wolframite-type ZnWO$_{4}$, nitrogen-on-oxygen substitution (3-fold site), dopant: N, 12.5% by PBEsol → net μ$_{spin}$ per cell 1 μB, maximum site-projected spin moment 0.534 μB
ScZr (P3m1), neutral zirconium-on-scandium antisite (site 3 of 5), 40-atom cell, Sc-rich growth conditions by PET-OMat-S (machine-learned potential) → formation enthalpy -0.08 eV
CuIn$_{5}$S$_{4}$Se$_{4}$ (Cmm2) by PBE → lattice constant a 8.068 Å, length of lattice vector b 8.306 Å, length of lattice vector c 11.48 Å
Li$_{7}$ZnSi$_{4}$ (R3m), dopants close together by r2SCAN (remark: doubtful) → defect–defect interaction energy (negative if attractive) -0.128 eV